{"formula": "KPuO2(CO3)", "sg": "P63/mmc", "xc": "r2SCAN shifted to the HSE06 gap", "ordinary refractive index at 589 nm": 1.66, "refractive index nc at 589 nm": 1.85}